Simulation summary

- diplatinum silicide (I4/mmm, no. 139), at stoichiometry: RPBE + transition-state theory with r²SCAN vibrations (remark: the same calculation in r2SCAN missed its lab check on diffusion in compounds; a lower path may exist) activation energy for net-transport (non-tracer) diffusion of Pt along the c axis at 300 °C 2.62 eV, log10 of the mass-transport (non-tracer) diffusion coefficient of Pt along the c axis in cm²/s at 100 °C -36.6, log10 of the mass-transport (non-tracer) diffusion coefficient of Pt along the c axis in cm²/s at 300 °C -24.2, log10 of the mass-transport (non-tracer) diffusion coefficient of Pt along the c axis in cm²/s at 400 °C -20.8